DFT results

rhombohedral perovskite lanthanum aluminate, (N_O–Hf_Al) defect complex, charge-state-specific ground-state geometry by DD-r²SCAN (remark: rough, as the host's stress is far from linear; not checked against measurements) → relaxation volume (charge +2, Fermi level at the valence band top) 19.1 Å³, relaxation volume (charge +2, Fermi level at the conduction band bottom) 16.4 Å³, slope of the formation energy with tensile biaxial strain in the (001) plane (charge +2, Fermi level at the valence band top) -484 meV/%, slope of the formation energy with tensile strain under uniaxial stress along [100] (charge +2, Fermi level at the valence band top, minimum over orientations) -164 meV/%, slope of the formation energy with tensile strain under uniaxial stress along [100] (charge +2, Fermi level at the valence band top, maximum over orientations) -64 meV/%
polar orthorhombic (Pca21) Hf0.5Zr0.5O2 with Ba on 6.25% of the cation sites and compensating vacancies on 3.12% of the O sites, clamped to the polar phase's (111) plane at 0% biaxial strain, in its own lowest orientation, one quasi-random Hf15Zr15Ba2O62 cell by LDA (remark: not checked against measurements) → energy relative to the polar Pca21 film 0.0 meV per formula unit
zinc-blende GaAs (F-43m), Cr on Ga's site, neutral, 3 unpaired electrons by PBEsol (partly with r²SCAN force constants) + T-matrix (remark: not checked against measurements; leaves out scattering by the defect's spin or reorientation; rough, as its electronic state depends on the k-points) → lowest resonant phonon-scattering frequency (sharp or broad, from the scattering phase shifts) 0.98 THz
one V atom on free-standing monolayer 1T-PtS2 with two S vacancies, one in each face and as close as they can be by HSE06+rVV10 on r²SCAN+rVV10 geometries (remark: the same calculation in r2SCAN+rVV10 missed its lab check; the empty opening is metastable; a lower state that displaces an atom of the sheet isn't counted) → binding energy (at its deepest site, against the free atom, positive if bound) 4.72 eV
amorphous mixed oxide of indium, gallium and zinc in the atomic proportions 1:2:1, Zn atom (with a share of the trapped electrons; neighbours O at 1.94, 1.97 and 2.04 Å; nearest metal In at 2.66 Å; 1.74 Å from the defect) at an O vacancy (charge 0; the missing O was bonded to 2 In, 1 Ga and 1 Zn; nearest metals Zn at 1.7 Å, In at 2.1 Å, In at 2.1 Å, Ga at 2.5 Å and In at 3.3 Å) by r²SCAN ΔSCF (remark: not checked against measurements; a learned potential made the glass) → core-level Zn 2p binding-energy shift (relative to its element's mean in the defect-free film) -0.46 eV
indium gallium oxide (amorphous, 1 In per 2 Ga), In atom (with a share of the trapped electrons; neighbours O at 2.17, 2.19, 2.20 and 2.25 Å; nearest metal In at 2.94 Å; 1.91 Å from the defect) at an O vacancy holding one H (charge -1; as H on metal; the missing O was bonded to 2 In and 1 Ga; nearest metals In at 1.9 Å, In at 1.9 Å, Ga at 1.9 Å, In at 3.3 Å and Ga at 3.5 Å) by HSE06 ΔSCF on r²SCAN geometries (remark: not checked against measurements; a learned potential made the glass; metals trap two of the electrons, and in HSE06 such forms are almost never as stable as charge +1; without the cell's charged background, about 0.2 eV higher per unit of positive charge) → core-level In 3d binding-energy shift (relative to its element's mean in the defect-free film) -0.32 eV
reaction Al(C2H5)3* + ZrCpCl3* → Al(C2H5)3Cl* + ZrCpCl2* on Al-terminated D023-ZrAl3(110) by rev-vdW-DF2 (remark: this method puts whole depositions too far uphill) → reaction energy (each species adsorbed separately) -0.02 eV
(10-10) α-quartz SiO2 bearing 7.6 vicinal OH groups per nm², etch step (*O)3SiF + HF(g) → (*O)2SiF2 + *OH (HF breaking the Si-O back bond), A_cell = 1.31 nm² by RPBE//r²SCAN+rVV10 (remark: not checked against measurements) → adsorption energy before reaction (negative if bound) -0.29 eV, reaction energy (from the separated reactants to the product) -0.09 eV